[r²SCAN] trigonal Na2Ba6Nb2O9(PO4)2 [P-3m1, #164] (remark: has imaginary modes; without LO-TO splitting): top optical phonon = 1102 cm-1
[r²SCAN] monoclinic SrCuIrO6 (strontium copper iridium oxide) [C2, #5] (remark: without LO-TO splitting): top optical phonon = 795 cm-1
[r²SCAN] orthorhombic BiGa2RuO8 (bismuth gallium ruthenium oxide) [Cmmm, #65] (remark: without LO-TO splitting): top optical phonon = 766 cm-1
[r²SCAN+U+rVV10] monoclinic NH4Fe(HCO2)Cl2 [C2/c, #15] (remark: has imaginary modes; without LO-TO splitting): top optical phonon = 3388 cm-1
[r²SCAN] AlB2-type manganese diboride [P6/mmm, #191] (remark: without LO-TO splitting): top optical phonon = 876 cm-1
[r²SCAN+rVV10] cubic Y5AgSe8 (yttrium silver selenide) [F-43m, #216] (remark: without LO-TO splitting): top optical phonon = 234 cm-1
[r²SCAN+rVV10] rhombohedral Sb2Te2S [R-3m, #166] (remark: without LO-TO splitting): top optical phonon = 208 cm-1
[r²SCAN+U] Mg4Mo2O9 [C2/c] (remark: without LO-TO splitting): top optical phonon = 810 cm-1
[r²SCAN] ScIn2AlO6 [R3] (remark: without LO-TO splitting): top optical phonon = 671 cm-1
[r²SCAN] CuAu-type MgIn (remark: without LO-TO splitting): top optical phonon = 201 cm-1
[r²SCAN+rVV10] NaCl-type scandium monoantimonide (remark: without LO-TO splitting): top optical phonon = 216 cm-1
[r²SCAN+rVV10] Sr5SnS6 [C2/m] (remark: without LO-TO splitting): top optical phonon = 250 cm-1
[r²SCAN] orthorhombic BiMg2O2(AsO4) [Cmcm, #63] (remark: has imaginary modes; without LO-TO splitting): top optical phonon = 942 cm-1
[r²SCAN] monoclinic Ba5Nb2O9(O2) [C2/c, #15] (remark: has imaginary modes; without LO-TO splitting): top optical phonon = 856 cm-1
[r²SCAN+U] gillespite-type SrCrSi4O10 (remark: without LO-TO splitting): top optical phonon = 1282 cm-1
[r²SCAN+rVV10] AgHgCl4 [P21/c] (remark: without LO-TO splitting): top optical phonon = 333 cm-1